Calculations on Zr3Co4Ge4 [Immm] (-1.6% biaxial strain in the (001) plane) with r²SCAN+rVV10 yield a density of electronic states g(E) within roughly 0.4 eV on either side of the Fermi level of 0.642 states/eV per atom, a ΔE vs. the undeformed cell of 8.673 meV atom⁻¹ and an avg. in-plane stress (+ = tension) of -6.214 GPa.
Calculations on Ag6BiSb [Pmm2] with r²SCAN+D4 yield a density of electronic states g(E) within roughly 0.4 eV on either side of the Fermi level of 0.244 states/eV per atom.
With WC, we obtain for Sc<sub>4</sub>PAsSb<sub>2</sub> [P2/m, monoclinic] a density of electronic states g(E) within roughly 0.4 eV on either side of the Fermi level of 0.246 states/eV per atom.
Calculations on Mg<sub>4</sub>Mn<sub>4</sub>Si<sub>3</sub>Ge [I4mm, tetragonal] (+1% uniaxial strain along [110]) with r²SCAN+rVV10 (remark: not the ground state; doubtful: the cells may be in different spin or electronic states, so their differences needn't come from the stated change) yield a density of electronic states g(E) within roughly 0.4 eV on either side of the Fermi level of 0.531 states/eV per atom, a spin polarization around the Fermi energy of -10.09 %, a largest atomic spin magnetic moment of 2.782 Bohr magnetons, a ΔE vs. the undeformed cell of 1.282 meV atom⁻¹ and a σ (uniaxial, tension positive) of 0.951 GPa.
Calculations on MgHf4Zn [P4/mmm] with HSEsol yield a density of electronic states g(E) within roughly 0.4 eV on either side of the Fermi level of 0.518 states/eV per atom.
Calculations on Pd<sub>2</sub>AlIn<sub>3</sub> [Pn-3m, cubic] with GGA-PBEsol yield a density of electronic states g(E) within roughly 0.4 eV on either side of the Fermi level of 0.395 states/eV per atom, a frequency of the highest optical mode at Γ in the computed cell of 202.0 1/cm and a PdAl<sub>2</sub>–PdIn<sub>2</sub> mixing energy (Fm-3m endmembers as reference) of 47.73 meV atom⁻¹.
With GGA-PBEsol, we obtain for SrCaMn4P4 [Cmmm] a density of electronic states g(E) within roughly 0.4 eV on either side of the Fermi level of 0.753 states/eV per atom, a spin polarization around the Fermi energy of -34.44 %, a frequency of the highest optical mode at Γ in the computed cell of 402.4 1/cm, a largest atomic spin magnetic moment of 1.207 Bohr magnetons and a CaMn<sub>2</sub>P<sub>2</sub>–SrMn<sub>2</sub>P<sub>2</sub> mixing energy (I4/mmm endmembers as reference) of 19.38 meV atom⁻¹.
Calculations on La<sub>2</sub>CuAuZn<sub>4</sub>Sn<sub>2</sub> [Amm2, orthorhombic] with r²SCAN+D3(BJ) yield a density of electronic states g(E) within roughly 0.4 eV on either side of the Fermi level of 0.381 states/eV per atom.
Calculations on Mg<sub>4</sub>NiRh [P2/m, monoclinic] with r²SCAN+rVV10 yield a density of electronic states g(E) within roughly 0.4 eV on either side of the Fermi level of 0.364 states/eV per atom and a Mg<sub>2</sub>Rh–Mg<sub>2</sub>Ni mixing energy (I4/mmm endmembers as reference) of -3.168 meV atom⁻¹.
Calculations on FeMn<sub>4</sub> [I4/m, tetragonal] with DFT-LDA yield a density of electronic states g(E) within roughly 0.4 eV on either side of the Fermi level of 1.166 states/eV per atom and a largest atomic spin magnetic moment of 1.752 Bohr magnetons.
Calculations on Hf<sub>2</sub>ZrIr<sub>6</sub>Pt<sub>3</sub> [C2/m, monoclinic] (-0.75% biaxial strain in the (001) plane) with HSE06 hybrid DFT yield a density of electronic states g(E) within roughly 0.4 eV on either side of the Fermi level of 0.317 states/eV per atom, a ΔE vs. the undeformed cell of 3.593 meV atom⁻¹ and an avg. in-plane stress (+ = tension) of -5.155 GPa.
Calculations on Ge<sub>2</sub>SiC [R3m, rhombohedral] with GAM yield a density of electronic states g(E) within roughly 0.4 eV on either side of the Fermi level of 0.079 states/eV per atom.